First-principles data

A Ga atom (bonded to 4 O; 2.80 Å from the defect) at an O vacancy (charge +2; the missing O was bonded to 3 In; nearest metals In at 2.3 Å, In at 2.6 Å, In at 2.7 Å, Ga at 2.8 Å and Ga at 3.1 Å) in amorphous InGaZnO4 (cooled at 3 K/ps) was studied in HSE06 on r2SCAN geometries (remark: such values missed their lab check; a learned potential made the glass), where its ⁷¹Ga NMR quadrupolar coupling parameter C_Q equals 25.4 MHz.